orthorhombic AgAsO2 in Pbca
functional: HSE06
computed band gap: 3.19 eV

tetragonal Cu2MgSiS4 in I-42m
functional: DD-r²SCANH with spin-orbit coupling
computed band gap: 3.36 eV
expt.: Cu2MgSiS4 (orthorhombic, Pmn21): band gap = 3.2 eV